Simulation summary

Formula, Case, Method, Remark, Energy of reaction with all species adsorbed separately [eV]
CNC(CH2)NC* → CH2CNC* + CN* on Ru(0001) precovered with 3.9 N atoms/nm², 1.02 nm² of surface per periodic cell, optB88-vdW//rev-vdW-DF2, "not checked against measurements; the layer rearranges into a higher form than its reference, and a lower one may exist; the search may have missed a lower arrangement of the layer", 0.18